a rearranged form of bare C54-TiSi2(001), after adsorbing 15.3 H per nm² (cell area 1.57 nm²) was studied in r2SCAN+rVV10 (remark: a rebuilt layer, which a real surface needn't reach; from a provisional projection), where its mean H-Ti ICOHP (added H bonded to 1 Si and 1 Ti) equals -1.35 eV, its mean H-Ti bond order ICOBI (added H bonded to 1 Si and 1 Ti) equals 0.22, its mean H-Si ICOHP (added H bonded to 1 Si and 1 Ti) equals -4.50 eV and its mean H-Si bond order ICOBI (added H bonded to 1 Si and 1 Ti) equals 0.58.